Simulation summary

β-InSe
functional: DFT (r2SCAN)
remark: doubtful: it includes the strain energy of another functional's geometry
energy of formation: -0.67 eV/atom
experiment: InSe (phase not stated): formation enthalpy = -28 kcal/mol, or -0.607 eV/atom (298 K)

Hf₃CN₂ (C2/m), C2/m order with 44% unlike pairs
functional: DFT (PBEsol)
energy of formation: -1.69 eV/atom